First-principles data

- FeBiSbTe4 in R3m: rev-vdW-DF2 net spin moment 0.54 μB/atom
- AsGa$_{3}$N$_{2}$ in Imm2, (100) surface plane, 5.1 Å thick: MACE-MPA-0 (machine-learned potential) surface energy γ 0.63 J/m²